Relaxed structures from a DFT study of interstitial O near the interface of Al2O3 on Al0.25Ga0.75N(0001)

They can include metastable forms and reference structures, such as a clean host or a free molecule. Learned potentials proposed many of the starting structures, and made any amorphous part.

A periodic cell (Al71Ga56H4N75O80, charge -2), relaxed in r2SCAN:
286
Lattice="11.4785 0 0 -0.4415 11.47 0 -0.3357 -0.4538 23.5157" pbc="T T T"
N 5.568 3.181 0.004
N 0.794 10.075 0.023
N 0.339 1.68 0.143
N 8.697 2.392 0.111
N 2.522 4.001 0.101
N 10.942 4.813 0.074
N 7.836 5.495 0.057
N 4.707 6.287 0.197
N 6.918 8.587 0.176
N 3.953 9.319 0.24
N 6.536 0.151 0.281
N 1.735 7.078 0.265
N 10.035 7.848 0.306
N 9.098 10.912 0.293
Al 5.184 1.453 0.686
Ga 2.172 2.174 0.677
Ga 10.448 3.023 0.682
Ga 7.338 3.718 0.678
Ga 2.558 10.605 0.728
Ga 4.311 4.46 0.761
Ga 1.211 5.252 0.792
Ga 9.566 6.006 0.801
Ga 6.532 6.761 0.787
Al 3.483 7.568 0.846
Ga 0.35 8.344 0.844
Ga 10.943 11.322 0.753
Al 8.279 0.712 0.861
Ga 8.663 9.091 0.898
Al 5.663 9.831 0.857
N 5.197 1.395 2.606
N 2.142 2.157 2.634
N 10.465 3.004 2.608
N 8.241 0.677 2.735
N 7.378 3.731 2.665
N 4.299 4.482 2.716
N 1.232 5.295 2.742
N 9.599 6.019 2.748
N 6.509 6.795 2.736
N 3.389 7.55 2.727
N 5.654 9.889 2.735
N 2.543 10.644 2.671
N 10.934 11.342 2.673
N 0.387 8.293 2.777
N 8.717 9.089 2.809
Al 3.469 0.91 3.23
Ga 0.295 1.697 3.201
Al 6.505 0.18 3.331
Ga 8.719 2.475 3.333
Ga 5.627 3.188 3.315
Ga 2.532 3.959 3.331
Ga 10.936 4.744 3.365
Ga 7.824 5.499 3.36
Ga 4.738 6.274 3.367
Al 1.675 7.035 3.382
Ga 10.062 7.807 3.39
Ga 6.945 8.58 3.415
Ga 3.857 9.361 3.359
Ga 0.798 10.115 3.381
Ga 9.172 10.892 3.412
N 3.467 0.935 5.084
N 0.21 1.782 5.068
N 6.523 0.173 5.227
N 8.754 2.481 5.285
N 5.639 3.221 5.267
N 2.51 3.88 5.307
N 10.919 4.719 5.318
N 7.807 5.54 5.308
N 4.778 6.286 5.319
N 1.664 7.006 5.277
N 10.027 7.832 5.334
N 3.848 9.364 5.295
N 0.783 10.099 5.303
N 9.19 10.844 5.348
N 6.987 8.553 5.358
Al 2.02 2.059 5.609
Ga 8.296 0.667 5.922
Ga 5.165 1.429 5.873
Al 10.495 2.954 5.883
Ga 7.405 3.727 5.922
Ga 4.284 4.469 5.915
Ga 9.605 6.022 5.931
Al 6.522 6.795 5.914
Ga 3.421 7.576 5.936
Ga 0.345 8.32 5.943
Al 8.742 9.098 5.942
Ga 5.624 9.865 5.921
Ga 0.006 0.003 6.023
Ga 1.227 5.214 5.972
Ga 2.508 10.71 5.979
O 1.618 1.04 6.929
N 5.133 1.438 7.826
N 10.552 2.86 7.797
N 6.549 6.789 7.799
N 8.733 9.056 7.836
N 8.264 0.692 7.881
N 7.454 3.677 7.874
N 4.293 4.508 7.855
N 1.277 5.238 7.945
N 9.639 5.979 7.872
N 3.442 7.601 7.891
N 0.346 8.298 7.892
N 5.586 9.858 7.871
N 2.589 10.549 7.927
N 10.862 11.31 7.993
Al 0.496 1.606 8.393
Al 8.798 2.42 8.447
Ga 4.784 6.297 8.435
Ga 6.959 8.599 8.449
Ga 6.479 0.193 8.497
Ga 3.347 0.935 8.528
Ga 5.626 3.215 8.454
Ga 10.948 4.663 8.505
Ga 7.857 5.5 8.473
Ga 1.674 7.058 8.534
Ga 10.059 7.772 8.514
Al 3.87 9.347 8.516
Ga 9.138 10.847 8.543
Ga 0.783 10.087 8.563
Al 2.632 4.094 8.665
N 2.14 2.392 8.772
N 8.789 2.46 10.338
N 5.619 3.273 10.4
N 7.828 5.53 10.428
N 4.814 6.303 10.356
N 6.944 8.693 10.388
N 3.87 9.38 10.41
N 6.478 0.194 10.463
N 10.892 4.675 10.487
N 1.68 7.053 10.521
N 10.063 7.75 10.471
N 0.847 10.045 10.54
N 9.185 10.864 10.491
N 3.449 0.821 10.565
N 0.258 1.627 10.559
N 2.728 4.184 10.595
Ga 2.111 2.255 10.759
Ga 7.43 3.7 10.917
Al 10.48 2.889 11.045
Ga 1.222 5.234 10.988
Ga 6.534 6.873 10.972
Ga 3.499 7.576 11.001
Ga 8.747 9.098 11.011
Al 5.599 9.905 11.005
Ga 8.282 0.681 11.072
Ga 5.143 1.501 11.052
Al 4.451 4.609 11.064
Al 2.563 10.583 11.144
Ga -0.067 -0.159 11.195
Ga 9.557 5.992 11.176
Ga 0.335 8.28 11.165
H 8.263 0.74 12.608
O 6.596 7.347 12.748
O 7.394 3.4 12.774
O 4.844 4.8 12.813
O 1.027 4.97 12.812
O 3.857 7.443 12.816
O 9.059 8.98 12.843
O 5.336 9.894 12.752
O 4.829 2.032 12.889
O 10.421 2.958 12.893
O 1.926 2.381 13.007
O 9.008 6.134 13.024
O -0.256 10.737 13.024
O 2.582 10.735 12.954
O 0.221 7.899 13.083
Al 0.593 3.401 13.62
Al 5.752 3.408 13.642
Al 8.147 7.672 13.569
Al 5.303 8.278 13.708
Al 8.807 2.876 13.769
Al 0.807 6.388 13.827
Al 3.984 6.008 13.855
Al 10.572 9.229 13.938
Al 4.165 10.725 13.851
Al 3.376 2.162 13.951
Al 1.156 11.175 14.178
O 8.713 1.306 14.648
O 2.384 6.157 14.703
O 5.578 0.371 14.834
O -0.402 5.598 14.779
Al 9.306 5.751 14.807
O 6.938 8.572 14.78
O 4.156 3.556 14.853
O 4.221 9.29 14.882
O 3.142 0.696 14.999
O 5.092 6.774 14.955
O 9.489 7.652 15.034
O 0.459 0.835 15.065
O 6.712 2.92 15.115
O 9.061 3.987 15.085
O 9.486 10.21 15.135
O 0.76 9.689 15.155
Al 10.187 0.457 15.258
Al 7.063 1.088 15.442
O 0.758 3.397 15.392
O 7.509 5.854 15.557
Al 8.012 9.539 15.844
Al 6.493 7.245 16.028
Al 7.514 4.145 16.208
Al 4.52 0.75 16.349
Al -0.169 4.763 16.359
O 7.286 11.016 16.418
Al 2.313 6.317 16.474
Al 0.54 1.956 16.554
Al 4.364 3.861 16.59
Al 3.999 9.012 16.565
O 10.318 1.265 16.799
O 2.477 8.079 16.764
Al 0.979 9.138 16.79
O 9.699 5.724 16.913
Al 9.596 7.497 16.942
O 6.151 1.337 17.048
O 7.946 8.201 17.035
O 3.82 2.267 17.135
O 0.755 6.038 17.086
O 5.287 7.944 17.238
O 5.938 4.418 17.251
O 3.292 5.11 17.312
O 10.804 8.765 17.316
O 3.946 10.654 17.298
O -0.237 3.406 17.568
O 8.484 3.691 17.695
Al 7.166 0.286 17.933
O 1.504 1.339 17.998
Al 9.612 2.378 17.96
O 1.579 9.824 18.368
Al 9.061 5.244 18.591
O 8.481 1.109 18.66
Al 3.259 2.237 18.807
O 9.72 7.173 18.932
Al 5.061 7.576 18.953
Al 10.262 9.178 19.006
Al 1.511 -0.077 19.098
Al 5.882 4.546 19.066
O 5.9 10.697 19.081
O 2.095 3.594 19.21
Al 2.928 5.215 19.247
O 8.673 10.026 19.205
Al 4.083 10.574 19.203
O -0.637 10.907 19.18
Al 0.27 3.36 19.336
O 4.648 5.918 19.322
O 3.748 8.736 19.265
O 1.721 6.572 19.417
O 3.399 0.53 19.465
O 10.557 2.05 19.494
O 4.77 3.198 19.53
O 10.627 4.845 19.524
Al 1.962 8.374 19.528
Al 9.842 0.377 19.555
O 7.517 5.131 19.586
Al -0.157 6.579 19.677
Al 7.102 9.582 19.698
O 6.501 7.988 19.797
O 0.149 8.439 19.954
O 1.577 -0.34 21.007
O 6.691 1.988 21.18
O 0.537 3.522 21.21
O 3.045 5.025 21.175
O 3.99 10.533 21.178
O 9.272 0.518 21.274
O 2.063 8.604 21.344
O 3.387 2.199 21.415
Al 5.209 2.85 21.415
O 5.786 4.674 21.414
O 10.837 6.304 21.45
Al 3.18 0.372 21.533
O 8.918 3.762 21.455
Al 7.579 5.043 21.526
O 7.211 9.666 21.473
O 8.017 6.836 21.6
O 4.822 7.553 21.584
O 10.002 9.193 21.575
Al 0.476 9.511 21.606
Al 8.308 2.029 21.739
Al 2.227 3.551 21.743
Al 10.583 4.479 21.677
Al 4.462 5.808 21.848
Al 6.622 7.982 21.752
Al 3.682 8.925 21.899
Al 9.629 7.457 21.995
Al 8.724 10.384 21.998
H 0.001 1.201 22.637
H 6.239 -0.341 22.772
H 1.365 6.647 22.76
N 3.155 0.421 23.501

A periodic cell (Al71Ga56H4N75O80, charge -2), relaxed in r2SCAN:
286
Lattice="11.4785 0 0 -0.4415 11.47 0 -0.3357 -0.4538 23.5157" pbc="T T T"
N 5.578 3.174 0.015
N 0.798 10.087 0.039
N 8.72 2.396 0.131
N 2.528 3.999 0.109
N 10.948 4.796 0.094
N 7.844 5.491 0.056
N 0.353 1.681 0.17
N 4.714 6.287 0.182
N 6.92 8.588 0.166
N 3.953 9.325 0.24
N 6.534 0.161 0.288
N 1.737 7.078 0.251
N 10.041 7.839 0.304
N 9.107 10.916 0.308
Al 5.174 1.454 0.715
Ga 2.179 2.176 0.709
Ga 10.473 3.007 0.736
Ga 7.349 3.715 0.687
Ga 2.564 10.619 0.744
Ga 4.324 4.462 0.756
Ga 1.216 5.255 0.794
Ga 9.573 5.998 0.806
Ga 6.538 6.759 0.775
Al 3.486 7.567 0.83
Ga 0.355 8.346 0.836
Al 5.669 9.835 0.847
Ga 10.952 11.337 0.786
Al 8.279 0.718 0.864
Ga 8.667 9.082 0.884
N 5.172 1.39 2.646
N 8.229 0.685 2.733
N 2.153 2.168 2.669
N 10.51 2.969 2.678
N 7.396 3.72 2.676
N 4.323 4.485 2.703
N 1.232 5.305 2.736
N 6.522 6.791 2.721
N 3.395 7.546 2.708
N 5.667 9.89 2.723
N 2.553 10.662 2.69
N 10.941 11.366 2.717
N 9.612 6.007 2.753
N 0.392 8.298 2.766
N 8.722 9.074 2.789
Al 6.497 0.181 3.336
Al 3.443 0.928 3.318
Ga 0.363 1.696 3.334
Ga 5.637 3.185 3.324
Ga 2.55 3.98 3.323
Ga 3.874 9.352 3.324
Ga 8.738 2.469 3.356
Ga 10.95 4.737 3.385
Ga 7.832 5.495 3.361
Ga 4.75 6.276 3.351
Al 1.68 7.042 3.372
Ga 10.072 7.801 3.383
Ga 6.95 8.573 3.401
Ga 0.806 10.109 3.374
Ga 9.147 10.882 3.364
N 6.51 0.174 5.228
N 3.409 0.892 5.21
N 2.554 3.999 5.249
N 0.315 1.719 5.262
N 8.794 2.468 5.306
N 5.648 3.202 5.274
N 10.933 4.691 5.336
N 7.816 5.534 5.307
N 4.8 6.306 5.298
N 1.664 7.038 5.262
N 10.041 7.831 5.324
N 6.987 8.546 5.34
N 3.856 9.364 5.25
N 0.827 10.121 5.296
N 9.133 10.819 5.287
Ga 11.36 -0.093 5.902
Ga 8.277 0.671 5.925
Ga 5.157 1.415 5.925
Ga 2.105 2.205 5.913
Ga 7.421 3.718 5.929
Ga 4.322 4.498 5.893
Ga 9.617 6.016 5.93
Al 6.532 6.795 5.91
Ga 3.43 7.576 5.917
Al 8.731 9.074 5.922
Ga 5.63 9.86 5.913
Al 2.565 10.616 5.891
Al 10.526 2.933 5.975
Ga 1.23 5.254 5.955
Ga 0.356 8.342 5.958
N 2.65 10.529 7.725
N 11.283 -0.094 7.775
N 2.097 2.338 7.807
N 4.296 4.5 7.83
N 6.54 6.793 7.794
N 8.74 9.063 7.811
N 8.257 0.709 7.875
N 5.143 1.433 7.865
N 10.532 2.87 7.878
N 7.451 3.689 7.875
N 1.255 5.249 7.924
N 9.632 6 7.865
N 3.445 7.597 7.866
N 0.358 8.337 7.897
N 5.609 9.858 7.856
Ga 4.768 6.289 8.42
Ga 6.969 8.603 8.441
Ga 6.487 0.194 8.506
Al 8.78 2.436 8.472
Ga 5.629 3.21 8.451
Al 2.582 3.985 8.459
Ga 10.922 4.683 8.509
Ga 7.852 5.514 8.466
Ga 1.672 7.067 8.521
Ga 10.079 7.793 8.506
Al 3.869 9.362 8.451
Ga 9.167 10.869 8.459
Ga 3.305 0.883 8.555
Al 0.452 1.553 8.6
Ga 0.828 10.194 8.566
O 1.629 0.418 9.319
N 4.766 6.278 10.343
N 8.766 2.486 10.363
N 5.631 3.289 10.395
N 2.657 3.953 10.387
N 7.809 5.548 10.418
N 6.947 8.696 10.379
N 3.862 9.411 10.36
N 9.254 10.882 10.415
N 6.529 0.195 10.472
N 10.86 4.721 10.493
N 1.696 6.975 10.504
N 10.05 7.745 10.458
N 3.555 0.914 10.619
N 0.845 9.896 10.624
N 0.223 1.78 10.673
Ga 7.414 3.734 10.925
Ga 1.237 5.149 10.904
Ga 2.102 2.143 11.024
Al 4.377 4.553 10.983
Ga 6.5 6.871 10.954
Ga 3.482 7.602 10.969
Ga 8.77 9.122 10.978
Al 5.599 9.913 10.98
Ga 0.01 -0.168 11.146
Ga 8.34 0.674 11.054
Ga 5.237 1.527 11.09
Al 10.416 2.985 11.103
Al 2.535 10.625 11.092
Ga 9.53 6.021 11.166
Ga 0.334 8.189 11.184
H 8.367 0.697 12.593
O 6.586 7.34 12.732
O 5.334 9.894 12.73
O 7.368 3.434 12.785
O 4.731 4.774 12.755
O 1.12 4.952 12.758
O 3.85 7.469 12.787
O 9.061 8.983 12.821
O 4.843 2.048 12.928
O 10.388 3.027 12.942
O 2.587 10.794 12.936
O 1.938 2.397 13.02
O 8.99 6.127 13.02
O -0.262 10.762 13.024
O 0.203 7.86 13.102
Al 8.146 7.672 13.546
Al 5.728 3.445 13.648
Al 0.573 3.451 13.641
Al 5.301 8.28 13.685
Al 8.768 2.89 13.794
Al 3.963 6.024 13.813
Al 0.813 6.354 13.798
Al 4.169 10.725 13.824
Al 10.577 9.236 13.914
Al 3.393 2.172 13.99
Al 1.152 11.18 14.172
O 8.693 1.304 14.643
O -0.399 5.487 14.699
O 2.382 6.162 14.683
O 5.561 0.365 14.836
Al 9.305 5.739 14.8
O 6.942 8.567 14.763
O 4.159 3.584 14.867
O 5.086 6.767 14.923
O 4.223 9.293 14.865
O 3.121 0.723 15.029
O 9.509 7.628 15.02
O 0.453 0.84 15.058
O 6.702 2.926 15.116
O 9.04 3.983 15.113
O 0.767 9.694 15.147
O 9.481 10.206 15.124
Al 10.182 0.458 15.241
Al 7.047 1.09 15.438
O 0.813 3.387 15.402
O 7.499 5.851 15.561
Al 8.006 9.542 15.834
Al 6.487 7.242 16.008
Al 7.504 4.146 16.22
Al -0.157 4.754 16.342
Al 4.51 0.751 16.354
O 7.275 11.012 16.412
Al 2.323 6.332 16.451
Al 4.004 9.02 16.549
Al 0.548 1.946 16.55
Al 4.362 3.876 16.604
O 10.314 1.27 16.786
O 2.487 8.088 16.752
Al 0.982 9.136 16.78
O 9.715 5.721 16.888
Al 9.603 7.496 16.921
O 6.147 1.337 17.047
O 0.747 6.071 17.012
O 7.952 8.201 17.017
O 3.823 2.278 17.144
O 5.285 7.94 17.223
O 5.935 4.423 17.266
O 3.285 5.128 17.314
O 10.805 8.768 17.308
O 3.946 10.653 17.298
O -0.231 3.407 17.558
O 8.484 3.697 17.704
Al 7.165 0.286 17.929
O 1.504 1.336 17.998
Al 9.612 2.379 17.953
O 1.575 9.82 18.366
Al 9.07 5.251 18.582
O 8.483 1.106 18.655
Al 3.267 2.24 18.817
O 9.719 7.162 18.919
Al 5.06 7.578 18.943
Al 10.265 9.184 18.993
Al 1.513 -0.077 19.098
Al 5.888 4.546 19.082
O 5.899 10.7 19.082
O 2.099 3.596 19.206
Al 2.922 5.222 19.244
O 8.677 10.025 19.205
Al 4.082 10.572 19.204
O -0.635 10.91 19.181
Al 0.272 3.361 19.331
O 4.646 5.921 19.33
O 3.745 8.734 19.266
O 1.706 6.572 19.396
O 3.399 0.529 19.465
O 10.557 2.053 19.488
O 4.782 3.19 19.541
O 10.638 4.847 19.51
Al 1.953 8.375 19.526
Al 9.844 0.381 19.556
O 7.525 5.134 19.589
Al -0.166 6.579 19.682
Al 7.105 9.589 19.701
O 6.498 7.996 19.793
O 0.138 8.437 19.955
O 1.578 -0.338 21.012
O 6.709 1.988 21.2
O 0.542 3.519 21.212
O 3.039 5.029 21.173
O 3.988 10.535 21.182
O 9.284 0.52 21.281
O 2.056 8.602 21.344
O 3.393 2.199 21.419
Al 5.221 2.843 21.425
O 5.792 4.671 21.41
Al 3.179 0.375 21.542
O 8.929 3.762 21.459
Al 7.588 5.043 21.523
O 10.832 6.292 21.453
O 7.222 9.669 21.475
O 8.017 6.838 21.598
O 4.821 7.558 21.583
O 10.009 9.193 21.592
Al 0.474 9.517 21.615
Al 10.59 4.468 21.697
Al 6.622 7.985 21.745
Al 8.327 2.033 21.756
Al 2.231 3.55 21.751
Al 4.465 5.81 21.834
Al 3.677 8.926 21.897
Al 9.63 7.454 21.995
Al 8.733 10.387 22.01
H 0.012 1.208 22.664
H 1.363 6.644 22.747
H 6.224 -0.31 22.779
N 3.156 0.428 23.512

A periodic cell (Al71Ga56H4N75O80, charge -1, net moment 1 μB), relaxed in r2SCAN:
286
Lattice="11.4785 0 0 -0.4415 11.47 0 -0.3357 -0.4538 23.5157" pbc="T T T"
N 3.489 0.884 0.002
N 5.573 3.179 0.027
N 0.798 10.092 0.049
N 8.716 2.402 0.131
N 2.527 4.004 0.114
N 10.947 4.802 0.097
N 7.842 5.496 0.061
N 0.352 1.687 0.177
N 4.709 6.291 0.194
N 6.914 8.591 0.172
N 3.946 9.328 0.249
N 6.527 0.164 0.295
N 1.734 7.083 0.268
N 10.042 7.844 0.312
N 9.106 10.922 0.316
Al 5.169 1.459 0.72
Ga 2.181 2.181 0.707
Ga 10.467 3.014 0.728
Ga 7.346 3.72 0.685
Ga 4.319 4.466 0.763
Ga 1.215 5.257 0.799
Ga 9.57 6.003 0.805
Ga 6.535 6.762 0.777
Al 3.484 7.572 0.84
Ga 0.353 8.354 0.844
Ga 2.562 10.624 0.752
Ga 10.952 11.342 0.79
Al 8.271 0.725 0.858
Ga 8.663 9.085 0.88
Al 5.663 9.838 0.852
N 8.217 0.695 2.729
N 5.161 1.395 2.658
N 2.157 2.174 2.671
N 10.5 2.983 2.672
N 7.39 3.728 2.68
N 4.314 4.49 2.717
N 1.233 5.308 2.748
N 6.516 6.795 2.727
N 3.393 7.556 2.724
N 5.658 9.894 2.733
N 2.548 10.668 2.709
N 10.939 11.376 2.729
N 9.607 6.017 2.755
N 0.392 8.309 2.783
N 8.716 9.076 2.786
Al 6.489 0.188 3.334
Al 3.435 0.933 3.331
Ga 0.361 1.723 3.309
Ga 8.731 2.477 3.349
Ga 5.632 3.191 3.323
Ga 2.544 3.979 3.335
Ga 3.868 9.36 3.34
Ga 9.129 10.889 3.337
Ga 10.943 4.748 3.378
Ga 7.829 5.502 3.357
Ga 4.748 6.281 3.352
Al 1.679 7.047 3.376
Ga 10.067 7.809 3.377
Ga 6.946 8.576 3.396
Ga 0.804 10.119 3.384
N 6.498 0.181 5.228
N 3.393 0.89 5.242
N 0.317 1.765 5.233
N 8.784 2.476 5.305
N 5.641 3.207 5.278
N 2.545 3.986 5.279
N 10.924 4.714 5.331
N 7.814 5.543 5.308
N 4.797 6.31 5.306
N 1.664 7.043 5.275
N 10.043 7.845 5.327
N 6.985 8.551 5.341
N 3.844 9.375 5.282
N 0.819 10.139 5.337
N 9.11 10.825 5.257
Ga 11.34 -0.055 5.807
Ga 8.267 0.682 5.921
Ga 5.154 1.423 5.919
Ga 2.086 2.196 5.932
Ga 7.414 3.729 5.921
Ga 4.317 4.502 5.893
Ga 1.22 5.254 5.949
Ga 9.61 6.032 5.926
Al 6.532 6.801 5.908
Ga 3.433 7.576 5.922
Ga 0.351 8.342 5.948
Al 8.731 9.088 5.907
Ga 5.637 9.866 5.908
Al 2.561 10.621 5.928
Al 10.508 2.96 5.965
N 10.898 0.327 7.569
N 4.275 4.494 7.832
N 6.544 6.803 7.794
N 8.762 9.091 7.803
N 2.69 10.539 7.804
N 8.178 0.745 7.875
N 5.098 1.44 7.866
N 2.052 2.259 7.884
N 10.482 2.994 7.87
N 7.427 3.709 7.872
N 1.258 5.22 7.923
N 9.621 6.049 7.866
N 3.455 7.603 7.878
N 0.378 8.3 7.902
N 5.638 9.86 7.854
Ga 5.618 3.217 8.44
Ga 4.78 6.28 8.42
Ga 6.995 8.604 8.441
Ga 6.447 0.205 8.508
Ga 3.296 0.885 8.531
Al 8.753 2.462 8.459
Al 2.576 3.958 8.475
Ga 10.902 4.749 8.523
Ga 7.852 5.523 8.468
Ga 1.708 7.004 8.526
Ga 10.074 7.816 8.524
Al 3.947 9.344 8.478
Ga 9.086 10.901 8.463
Al 0.314 1.675 8.559
Ga 1.094 9.881 8.718
O 0.923 0.061 9.049
N 4.803 6.269 10.341
N 8.781 2.477 10.354
N 5.612 3.26 10.382
N 2.68 3.964 10.395
N 7.825 5.53 10.42
N 6.998 8.692 10.379
N 3.935 9.386 10.382
N 9.273 10.889 10.394
N 6.484 0.201 10.478
N 3.376 0.86 10.514
N 10.872 4.737 10.5
N 1.734 6.957 10.502
N 10.094 7.755 10.472
N 0.286 1.829 10.59
N 1.012 9.828 10.693
Ga 7.408 3.71 10.919
Ga 1.248 5.148 10.915
Ga 0.093 -0.173 10.979
Ga 5.13 1.503 11.036
Al 4.399 4.555 10.987
Ga 6.535 6.866 10.963
Ga 3.523 7.577 10.981
Ga 8.812 9.131 10.996
Al 5.66 9.896 10.998
Ga 8.332 0.68 11.051
Ga 2.087 2.219 11.076
Al 10.439 2.985 11.089
Ga 9.542 6.019 11.182
Ga 0.38 8.149 11.231
Al 2.636 10.555 11.189
H 8.359 0.651 12.587
O 6.636 7.334 12.734
O 5.402 9.878 12.743
O 7.351 3.385 12.767
O 4.749 4.765 12.752
O 1.151 4.954 12.758
O 3.892 7.465 12.793
O 9.107 8.978 12.827
O 4.766 2.034 12.869
O 10.39 3.01 12.92
O 1.907 2.403 13.02
O 9.016 6.108 13.021
O -0.184 10.76 12.958
O 2.679 10.816 12.973
O 0.235 7.846 13.121
Al 5.709 3.404 13.631
Al 8.199 7.663 13.564
Al 0.54 3.494 13.674
Al 5.355 8.256 13.7
Al 8.762 2.87 13.776
Al 3.992 6.016 13.819
Al 0.831 6.337 13.821
Al 4.249 10.697 13.84
Al 10.63 9.279 13.899
Al 3.356 2.172 14.005
Al 1.604 -0.264 14.176
O 8.682 1.288 14.629
O -0.383 5.39 14.659
O 2.41 6.157 14.678
O 5.542 0.4 14.832
Al 9.319 5.707 14.815
O 6.979 8.553 14.765
O 4.158 3.57 14.856
O 5.12 6.753 14.925
O 4.285 9.28 14.879
O 0.43 0.839 15.043
O 9.54 7.586 15.021
O 3.075 0.755 15.065
O 6.686 2.915 15.104
O 9.025 3.954 15.097
O 0.773 9.704 15.131
O 9.497 10.203 15.11
Al 10.168 0.46 15.248
Al 7.044 1.09 15.445
O 0.858 3.37 15.42
O 7.518 5.838 15.573
Al 8.027 9.54 15.839
Al 6.516 7.235 16.023
Al 7.495 4.131 16.214
Al 4.494 0.764 16.365
Al -0.126 4.744 16.352
Al 2.348 6.349 16.444
O 7.276 11.007 16.406
Al 0.557 1.932 16.553
Al 4.357 3.877 16.6
Al 4.03 9.024 16.562
O 2.506 8.104 16.734
O 10.312 1.273 16.786
Al 0.992 9.139 16.77
O 9.742 5.696 16.87
O 0.749 6.115 16.942
Al 9.632 7.477 16.915
O 6.147 1.333 17.048
O 7.979 8.192 17.014
O 3.826 2.287 17.157
O 5.304 7.935 17.23
O 5.932 4.417 17.259
O 3.281 5.129 17.311
O 10.813 8.772 17.297
O 3.95 10.659 17.298
O -0.219 3.404 17.562
O 8.483 3.693 17.697
Al 7.165 0.28 17.93
O 1.507 1.328 17.997
Al 9.612 2.378 17.957
O 1.575 9.816 18.364
Al 9.075 5.244 18.574
O 8.485 1.1 18.654
Al 3.276 2.244 18.831
O 9.727 7.146 18.895
Al 5.064 7.577 18.95
Al 10.272 9.191 18.977
Al 1.516 -0.08 19.099
Al 5.889 4.546 19.076
O 5.901 10.695 19.084
O 2.102 3.595 19.214
Al 2.922 5.224 19.248
O 8.681 10.02 19.208
Al 4.084 10.571 19.21
O -0.634 10.913 19.177
Al 0.275 3.357 19.338
O 4.647 5.918 19.327
O 3.744 8.732 19.261
O 1.696 6.57 19.376
O 3.402 0.529 19.471
O 10.555 2.053 19.49
O 4.786 3.192 19.548
O 10.641 4.844 19.512
Al 1.949 8.374 19.524
Al 9.845 0.38 19.56
O 7.526 5.133 19.586
Al -0.172 6.579 19.69
Al 7.108 9.59 19.71
O 6.498 7.997 19.802
O 0.131 8.437 19.954
O 1.578 -0.34 21.014
O 6.705 1.988 21.208
O 0.54 3.518 21.218
O 3.035 5.037 21.176
O 3.985 10.531 21.186
O 9.285 0.522 21.284
O 2.051 8.595 21.345
O 3.392 2.202 21.423
Al 5.22 2.848 21.427
O 5.79 4.676 21.42
Al 3.179 0.375 21.543
O 8.927 3.766 21.463
Al 7.586 5.047 21.52
O 10.829 6.295 21.456
O 7.225 9.671 21.483
O 8.018 6.842 21.603
O 4.817 7.559 21.589
O 10.013 9.196 21.607
Al 0.471 9.518 21.619
Al 10.588 4.47 21.696
Al 6.62 7.988 21.749
Al 8.326 2.035 21.754
Al 2.23 3.554 21.752
Al 4.462 5.812 21.843
Al 3.671 8.924 21.903
Al 9.63 7.458 22.003
Al 8.736 10.39 22.015
H 0.012 1.21 22.671
H 6.212 -0.309 22.785
H 1.361 6.65 22.763
